First-principles data

| formula | system | method | normal kinetic energy of AlF at 126.13 fs [eV] | normal kinetic energy of AlF at 168.63 fs [eV] | normal kinetic energy of AlF at 224.2 fs [eV] | normal kinetic energy of AlF at 289.58 fs [eV] | normal kinetic energy of AlF at 358.23 fs [eV] |
|---|---|---|---|---|---|---|---|
| F/Al(111) at a coverage of 7.3 atoms/nm² | recoil ejection of AlF from the surface, kick along the outward normal to the group AlF as a whole with ligands that it shared with its neighbours, which has 7 Al-Al and 1 F-Al bonds to the surface and whose Al lies 4.69 Å below the highest atom, 0.83 nm² cell at 0 K, one trajectory after a recoil of 5.364 eV | r²SCAN molecular dynamics | 0.50 | 0.25 | 0.15 | 0.13 | 0.11 |